DFT results

Crystal  Case  Theory  Remark  Result
wet-chemical oxidation of the Ge–Ge bond in the germanium model GeH2(GeH3)-GeH3 with aqueous H2O2 as the oxidant  1 further explicit water, etchant at 1 mol/L, one-step oxidation  ωB97M-V/SMD//B3LYP-D4  this method missed its lab check  Gibbs free energy of the reactant complex relative to the separated reactants at 25 °C 29.2 kJ/mol; TS free energy vs. isolated reactants (2 new Ge-O bonds, Ge-Ge and O-O cleaved) at 25 °C 181.5 kJ/mol; product-complex free energy at 25 °C, referenced to the free reactants -328.3 kJ/mol
amorphous In-Ga oxide (In:Ga = 1:1)  O atom (bonded to 5 In; 3.00 Å from the defect) at an O vacancy (charge +2; the missing O was bonded to 4 In; nearest metals In at 2.1 Å, In at 2.2 Å, In at 2.2 Å, In at 2.2 Å and Ga at 3.4 Å)  HSE06 on r2SCAN geometries  such values missed their lab check; a learned potential made the glass  ¹⁷O QCC (C_Q) 1.39 MHz
hafnium-doped wurtzite AlN (6.25% of the cation sites) with 2.08% compensating cation vacancies  (0001) film at +3% biaxial strain, one quasi-random Al44Hf3N48 cell, uniform polarization reversal through the layered hexagonal structure  HSE06 on r2SCAN+rVV10 geometries  -  computed E_gap (at the transition state) 4.05 eV
a-InGaZnO (In:Ga:Zn = 2:1:2)  O atom (bonded to 1 In and 3 Zn; 2.95 Å from the defect) at interstitial H (charge -1; as H on metal; nearest metals Zn at 1.7 Å, Zn at 1.7 Å, In at 3.2 Å, In at 3.2 Å and Zn at 3.5 Å)  r²SCAN  not checked against measurements; a learned potential made the glass; usually not the lowest form at this charge; without the cell's charged background, about 0.2 eV higher per unit of positive charge; with the core hole its sign may differ  initial-state oxygen 1s core-electron binding energy minus its mean value in the film without defects -0.13 eV; O 1s binding energy shift in the initial-state approximation, relative to the same atom without the defect 0.05 eV
polar o-Hf0.5Zr0.5O2 co-doped on the cation sublattice with Ge (6.25%) and Ti (6.25%)  stress-free, one quasi-random Hf14Zr14Ge2Ti2O64 cell, uniform polarization reversal with oxygen crossing the cation planes, through Pbcm  r2SCAN+rVV10  -  average volume per cation in the transition-state structure 32.09 Å3; computed E_gap (at the transition state) 3.56 eV
indium zinc oxide (amorphous, 1 In per 2 Zn)  O atom (bonded to 1 In and 3 Zn at 1.90 to 2.20 Å), defect-free, quenched sample 5  r2SCAN with semicore states  such values missed their lab check; a learned potential made the glass; the sign means little, as η is near 1  ¹⁷O QCC (C_Q) 1.88 MHz
restructured variant of non-crystalline Si3N4 carrying both NH and F  one impact of a neutral 25 eV Br atom, incident along the normal, on a line that passes 1.77 Å from H 0.7 Å above the top and 1.30 Å from N at the top, slab at 0 K, at the moment of the greatest force on the projectile  RPBE on r2SCAN geometries  not checked against measurements; one trajectory, not a mean; a learned potential made the glass  potential energy with respect to the substrate at rest and the projectile at infinite separation 10.37 eV
O interstitial near the amorphous HfO2/amorphous InGaZn4O7 interface  0.5 Å into the amorphous InGaZn4O7 from interface 1, bonded to 1 Ga + 1 In + 2 Zn at charge 0, bonded to 1 Ga + 1 In + 2 Zn at charge -2  HSE06  one site in one model; a metastable level; the glass itself may hold the carrier; includes a wider rearrangement of the stack; the defect moves or rebonds away from this site; this method missed its lab check  -1/-2 trap level above the valence band edge of amorphous HfO2 1.34 eV; (-1/-2) charge transition level below the CBM of amorphous HfO2 4.21 eV